Calculations on Sr2CuAsF2 (space group P63/mmc) with r2SCAN yield a least direct gap in r2SCAN, from whose bands the model starts of 0.60 eV.
Calculations on calomel (HgCl) with r2SCAN yield a least direct gap in r2SCAN, from whose bands the model starts of 3.51 eV.